According to PBEsol, YSc4In2N7 [Cm] has a minimum distance from In to its nearest neighbors of 2.239 Å and a longest In bond length in the first coordination shell of 2.372 Å.
According to PBEsol, InGa3Al2N6 [Cm] has a minimum distance from In to its nearest neighbors of 2.083 Å and a longest In bond length in the first coordination shell of 2.131 Å.
At the PBEsol level, AuCuIn2O4 [C2/m] shows a minimum distance from In to its nearest neighbors of 2.174 Å and a longest In bond length in the first coordination shell of 2.198 Å.
At the PBEsol level, ordered In0.75Ga0.25N [Pm] shows a minimum distance from In to its nearest neighbors of 2.121 Å and a longest In bond length in the first coordination shell of 2.200 Å.
At the PBEsol level, In5GaSb6 [Pm] shows a minimum distance from In to its nearest neighbors of 2.801 Å and a longest In bond length in the first coordination shell of 2.851 Å.
According to r²SCAN, Sc4InN5 [C2/m] has a minimum distance from In to its nearest neighbors of 2.320 Å and a longest In bond length in the first coordination shell of 2.325 Å.
According to PBEsol, AgIn5Te8 [C2] has a minimum distance from In to its nearest neighbors of 2.768 Å and a longest In bond length in the first coordination shell of 2.873 Å.
At the PBE level, Sc2InN3 [C2/m] shows a minimum distance from In to its nearest neighbors of 2.310 Å and a longest In bond length in the first coordination shell of 2.343 Å.
At the PBEsol level, InGa2Al3As6 [Pm] shows a minimum distance from In to its nearest neighbors of 2.579 Å and a longest In bond length in the first coordination shell of 2.607 Å.
At the r²SCAN level, ordered Ga0.5In0.5As0.25Sb0.75 [Pm] shows a minimum distance from In to its nearest neighbors of 2.642 Å and a longest In bond length in the first coordination shell of 2.855 Å.
At the PBEsol level, In4Al2P3Sb3 [Cm] shows a minimum distance from In to its nearest neighbors of 2.546 Å and a longest In bond length in the first coordination shell of 2.811 Å.
According to PBEsol, Ni3Cu3InBi [Pm] has a minimum distance from In to its nearest neighbors of 2.635 Å and a longest In bond length in the first coordination shell of 2.826 Å.
At the PBEsol level, In2Ga3AlN6 [Cm] shows a minimum distance from In to its nearest neighbors of 2.085 Å and a longest In bond length in the first coordination shell of 2.177 Å.